Calculated properties

crystal	system	functional	remark	result
BH3* → BH2* + H* on acac-precovered Ru(0001) (2.5 acac/nm²)	1.59 nm² cell, acac: acetylacetonate	optB88-vdW//rev-vdW-DF2	the same calculation in rev-vdW-DF2 missed its lab check on clean surfaces' barriers; the top lies below the separated reactants or products	forward barrier E_a,fwd, referenced to the adsorbed reactant 0.22 eV; reverse barrier height, E_b,rev, from products at infinite separation on the surface -0.03 eV
the reaction SiBr2I* → SiBr2* + I* on Si-terminated C54-TiSi2(111)	-	r2SCAN+rVV10//rev-vdW-DF2	the same calculation in rev-vdW-DF2 missed its lab check	forward barrier E_a,fwd, referenced to the adsorbed reactant 0.08 eV
reaction Mo(acac)* → Mo(CH3C(O)CC(CH3)O)* + H* on Mo(110)	acac: acetylacetonate	optB88-vdW//rev-vdW-DF2	the same calculation in rev-vdW-DF2 missed its lab check	forward barrier E_a,fwd, referenced to the adsorbed reactant 0.59 eV
surface dissociation step CH3CH(CH3)NCCH2* + * → CH3C(CH3)NCCH2* + H* on Ni/Si-terminated NiSi(111)	-	RPBE//rev-vdW-DF2	-	forward barrier E_a,fwd, referenced to the adsorbed reactant 1.06 eV; transition-state energy referenced to the vapour-phase reactant -0.23 eV